crystal & case & theory & remark & result \\
\hline
aqueous oxidation of the Si-H bond of Si(OSiH3)3-H (a cluster model of silicon's native oxide) by H2O2 with F⁻ & 3 extra waters included explicitly, relative to the preassociated etchant at 1 M, multistep oxidation path & PBE0-D3(BJ)/SMD//B3LYP-D4 & this method missed its lab check & Gibbs energy barrier at 25 °C (largest rise from the reactants or any minimum reached first) 89.3 kJ/mol; log10 of the Eyring rate per bond in s⁻¹ (25 °C, 1 mol/L of preassociated etchant) -2.8 \\
HF-promoted aqueous-phase hydrolysis of the Si-Ge linkage in the Si(GeH3)(OH)2-GeH3 cluster representing SiGe & extra explicit waters: 3, etchant: 1 M, mechanism: associative, path: alternative to the lowest found & r2SCAN-D4/SMD//B3LYP-D4 & this method missed its lab check; ωB97M-V's barriers for Ge and SiGe are far above those from measured etch rates & Gibbs energy barrier at 25 °C (largest rise from the reactants or any minimum reached first) 80.4 kJ/mol \\
the aqueous cleavage of the Si-N bond of Si(NH2)2F-NHSiH3 (a cluster model of silicon nitride) by NH3 & 3 further explicit waters, etchant at 1 mol/L, associative path & LC-ωPBE-D3(BJ)/SMD//B3LYP-D4 & this method missed its lab check; probably overstates the barrier, as another protonated group would leave first; ωB97M-V's Si-N barriers are far below those from measured etch rates & Gibbs energy barrier at 25 °C (largest rise from the reactants or any minimum reached first) 91.3 kJ/mol; log10 of the Eyring rate per bond in s⁻¹ (25 °C, 1 mol/L of etchant) -3.2 \\
the aqueous cleavage of the Si-N bond of Si(NH2)3-NH2 (a cluster model of silicon nitride) by HF with H3O⁺ & 3 further explicit waters, etchant at 1 mol/L, its parts already together, an alternative to the lowest path found, associative path & r2SCAN-D4/SMD//B3LYP-D4 & this method missed its lab check; ωB97M-V's Si-N barriers are far below those from measured etch rates & Gibbs energy barrier at 25 °C (largest rise from the reactants or any minimum reached first) 34.9 kJ/mol \\
aqueous Ge-H scission on germanium (GeH(GeH3)2-H cluster) with F⁻ as the etching species & direct reaction in 1 M etchant without forming an adduct, 3 extra explicit solvent waters & r2SCAN-D4/SMD//B3LYP-D4 & this method missed its lab check; ωB97M-V's barriers for Ge and SiGe are far above those from measured etch rates & Gibbs energy barrier at 25 °C (largest rise from the reactants or any minimum reached first) 156.0 kJ/mol; log10 of the Eyring rate per bond in s⁻¹ (25 °C, 1 mol/L of etchant) -14.5 \\
aqueous cleavage of the Hf-O bond of Hf(OH)3-OZr(OH)3 (a cluster model of doped or mixed HfO2) by H3PO4 & 1 M etchant, 3 extra explicit solvent waters, competing path to the lowest found, bond from metal to incoming group forms first & ωB97M-V/C-PCM//B3LYP-D4 & this method missed its lab check; the metal has fewer neighbors than in many solids, so may react far more easily than its film; the metal may hold too few waters; ωB97M-V's barriers on metals are below measured ones; forms with a further bridge, which can be much lower, were left out & Gibbs energy barrier at 25 °C (largest rise from the reactants or any minimum reached first) 131.2 kJ/mol \\
aqueous Ge(OH)2F-OGe(OH)3 + F⁻ reaction (Ge–O cleavage, GeO2 cluster model) & extra explicit waters: 3, etchant: 1 M, mechanism: associative & LC-ωPBE-D3(BJ)/SMD//B3LYP-D4 & this method missed its lab check & Gibbs energy barrier at 25 °C (largest rise from the reactants or any minimum reached first) 50.8 kJ/mol; log10 of the Eyring rate per bond in s⁻¹ (25 °C, 1 mol/L of etchant) 3.9 \\
the aqueous cleavage of the Si-H bond of Si(SiH3)(NH2)(OH)-H (a cluster model of silicon with nitrogen) by HF & 3 further explicit waters, etchant at 1 mol/L, associative path & ωB97M-V/C-PCM//B3LYP-D4 & this method missed its lab check; probably overstates the barrier, as another protonated group would leave first & Gibbs energy barrier at 25 °C (largest rise from the reactants or any minimum reached first, even off the path) 105.7 kJ/mol; log10 of the Eyring rate per bond in s⁻¹ (25 °C, 1 mol/L of etchant) -5.7 \\